Calculated properties

| Formula | Space group | Case | Functional | Remark | Mean electron effective mass [electron masses] |
|---|---|---|---|---|---|
| Pb2ZrTiO6 | Pmm2 | +1.5% uniaxial strain along [100], other dimensions held | DFT (PBEsol) | doubtful | 1.01 |
| Ga$_2$SeS | P6$_3$mc, hexagonal | - | PBEsol+D3(BJ) | - | 0.44 |
| Ce$_3$SnO$_8$ | P4/mmm, tetragonal | - | DFT (PBE) | - | 0.48 |
| SnCdTe$_2$ | - | two-dimensional (2D) nanosheet | DFT (PBEsol) | - | 0.30 |
| In$_5$Al$_2$N$_7$ | C2, monoclinic | +1.6% biaxial strain in the (001) plane | DFT (PBEsol) | - | 0.07 |
| MgCd2ZnO4 | Pm | +3% uniaxial strain along [001], other dimensions held | DFT (PBEsol) | - | 0.13 |
| orthorhombic magnesium germanium nitride | - | -2.25% biaxial strain in the (001) plane | DFT (PBEsol) | - | 0.25 |
| SnGeN$_2$ | Ima2, orthorhombic | -1.5% biaxial strain in the (001) plane | r2SCAN meta-GGA | - | 0.27 |
| Mg2Hg3O5 | Imm2 | - | r2SCAN meta-GGA | - | 0.31 |
| TaIrO4 | P21/c | at 20 GPa | r2SCAN meta-GGA | - | 0.84 |
| Ga$_6$NP$_5$ | C222, orthorhombic | - | DFT (PBEsol) | doubtful | 0.12 |
| InAlPAs | Pmm2 | -1% uniaxial strain along [100] | DFT (PBE) | doubtful | 0.11 |
| ZrGeSiS$_6$ | P2, monoclinic | - | DFT-LDA | - | 0.99 |
| W$_4$S$_3$Se$_5$ | Pm, monoclinic | +3.6% shear strain between [010] and [001] | r2SCAN+rVV10 | doubtful | 0.47 |
| InGaO$_3$ | C2/m, monoclinic | - | DFT (PBEsol) | - | 0.18 |
| Cu4In3AlO8 | P2/m | at 4 GPa | SCAN | - | 0.52 |
| ScSbSeTe$_2$ | - | two-dimensional (2D) nanosheet, +4% biaxial strain in its plane | DFT (PBEsol) | - | 0.25 |
| Mg3Zn3SSe5 | Cm | - | r2SCAN meta-GGA | - | 0.17 |
| La3YO6 | Cm | +1% biaxial strain in the (001) plane | DFT (PBEsol) | - | 1.21 |
| orthorhombic zinc silicon nitride | Pna2$_1$, orthorhombic | - | DFT (PBEsol) | - | 0.33 |
| LuCu$_2$InO$_4$ | P$\bar{3}$m1, trigonal | - | DFT (PBEsol) | - | 0.46 |
| NaLiSe$_2$ | P$\bar{6}$m2, hexagonal | - | r2SCAN meta-GGA | - | 0.31 |
| InBPSb | R3m | - | PBE+D3(BJ) | - | 0.32 |
| Ga$_5$InN$_6$ | P3m1, trigonal | -1% biaxial strain in the (0001) plane | DFT (PBE) | - | 0.12 |